Calculated properties

[HSE06 on r2SCAN geometries] amorphous phase of InGaZnO4 (3 K/ps quench), O atom (bonded to 1 In, 1 Ga and 1 Zn at 1.84 to 2.20 Å) (the higher in coupling of 2 such), quenched, defect-free, sample ID 6 (remark: such values missed their lab check; a learned potential made the glass): ¹⁷O quadrupolar coupling constant C_Q = 5.57 MHz
[HSE06 on r2SCAN geometries] amorphous In-Ga-Zn oxide (In:Ga:Zn = 1:4:1), O atom (bonded to 2 Ga and 1 Zn; to 3 Ga without the defect; 3.90 Å from the defect) at interstitial H (charge +1; as a hydroxyl; nearest metals Zn at 2.5 Å, Ga at 2.6 Å, In at 2.6 Å, Ga at 2.8 Å and Ga at 2.8 Å) (remark: such values missed their lab check; a learned potential made the glass; includes a lasting rearrangement of the glass): ¹⁷O quadrupolar coupling constant C_Q = 5.06 MHz